Calculated properties

formula & case & theory & remark & result \\
\hline
amorphous SiO2 of low density & reaction Si-O + HF → Si-F + H-O of one molecule with one Si-O bond, at one 1.62 Å bond picked as typical, with the attacked Si bonded to 4 O, and the leaving O to 2 Si at an angle of 125° to the bond, at the transition state & r2SCAN+rVV10 & the glass is a bond-switching model; the attacked bond doesn't fully break & Bader charge of the attacked Si 3.27 e; Bader charge of the leaving O -1.58 e; Bader charge of the molecule's F -0.81 e; Bader charge of the transferred H 0.70 e \\
electron-impact dissociative attachment of SiH$_2$(NH$_2$) gas forming SiH(NH$_2$) and H⁻ & - & B2GP-PLYP-D3(BJ)//ωB97X-D3(BJ) & not checked against measurements & thermochemical threshold energy at 0 K 1.67 eV \\
Na + Kr system (two neutral atoms in free space) & CM-frame energies, classical scattering off the repulsive wall of the lowest electronic state found & scalar-relativistic PBE0 & not checked against measurements & momentum-transfer cross section (at 100 eV) 3.34 Å²; momentum-transfer cross section (at 300 eV) 1.84 Å²; momentum-transfer cross section (at 1000 eV) 0.905 Å²; momentum-transfer cross section (at 3000 eV) 0.408 Å² \\
amorphous InGaZnO_x (In/Ga/Zn molar ratio 3/1/2) & O atom (neighbours Ga at 1.96 Å (which has 5 O), In at 2.04 Å (5 O), In at 2.20 Å (5 O), In at 2.24 Å (6 O)), quench 4, defect-free, rearranged to lower energy, 1 eV broadening, energies calibrated to expt. ZnO peak & r2SCAN with a full core hole & such values missed their lab check; a learned potential made the glass & onset of the O K-edge absorption (where the cross-section reaches 0.25 Mb) 532.02 eV; centroid of the O K-edge absorption (over 528 to 548 eV) 538.50 eV; peak energy of the O K-edge absorption (1st of 2 peaks) 535.3 eV; peak energy of the O K-edge absorption (2nd of 2 peaks) 537.5 eV \\